AgLaMg5 in P4/mmm | hybrid DFT (HSE06) | volume 26 Å³/atom
ZrSn2S3Se3 in P3m1 | r2SCAN+D3(BJ) (remark: without LO-TO splitting) | highest zone-center phonon 333 cm-1
CdCs2MgSe6Y2 in Amm2, fixed Cs2Y2MgZnSe6 cell | r2SCAN0 | computed band gap 4.3 eV
AuTe2Y in R-3m | PET-OMat-S (machine-learned potential) | bulk modulus 35 GPa
InZn2 in R-3m | hybrid DFT (HSE06) (remark: without LO-TO splitting) | highest zone-center phonon 173 cm-1
Au7Si in Fm-3m | DFT (r2SCAN) | formation energy 0.1 eV/atom
CuY2ScN in P4/mmm | optB88-vdW | density of states within about 0.2 eV of the Fermi level 0.682 states/eV per atom
As2CdRb2Zn in P-6m2 | DFT-PBEsol | shear modulus (Hill average) 18.50 GPa | Young's modulus (Hill average) 46.10 GPa | elastic constant C11 81.48 GPa | elastic constant C12 34.61 GPa | elastic constant C13 8.92 GPa | elastic constant C33 36.52 GPa
Al3Ge in Pm-3m | PET-OMAD-S (machine-learned potential) | longitudinal speed of sound in a polycrystal 5.066 km/s | transverse speed of sound in a polycrystal 2.269 km/s | elastic Debye temperature 299.2 K
CaPtZn2 in P4/mmm | DFT (r2SCAN) (remark: doubtful) | mean Fermi velocity 8.031 10⁵ m/s
Bi5Hf4SbSn2 in Fmm2 | DFT-PBEsol | volume 25 Å³/atom
AlAsBSb in Pmm2 | DFT (r2SCAN) | lattice constant a 3.808 Å | lattice constant b 3.855 Å | lattice constant c 5.665 Å | density 4.681 g/cm³ | mean distance to the nearest neighbour 2.298 Å | shortest distance from B to its first shell of neighbours 2.224 Å
MoFe2ScN in P4/mmm | PBEsol+DMFT (remark: not the ground state) | largest lasting moment of a d shell in the paramagnet 1.336 μB | largest instantaneous moment of a d shell 2.134 μB | mass enhancement of the quasiparticles 2.553
CLaNi2P in Cmcm, fixed LaNi2PN cell | PBEsol+DMFT | largest lasting moment of a d shell in the paramagnet 0.074 μB | largest instantaneous moment of a d shell 1.060 μB | mass enhancement of the quasiparticles 1.217
Nb3MoS8 in R3m, +1.5% biaxial strain in the (0001) plane | r2SCAN+D3(BJ) | lowest optical phonon at the zone centre (negative if imaginary) 59.60 cm⁻¹
LiNaGa2S4 in I-4 | DFT (r2SCAN) (remark: doubtful: two programs disagree under PBEsol) | volume 22 Å³/atom